First-principles data

TeSe₂ (#5), uniaxial strain ∥ [010]: -0.8% by r2SCAN meta-GGA -> calculated VBM–CBM gap 1.15 eV
ordered In₀.₇₅Al₀.₂₅P₀.₂₅As₀.₇₅ (#25) by B3LYP -> calculated VBM–CBM gap 0.94 eV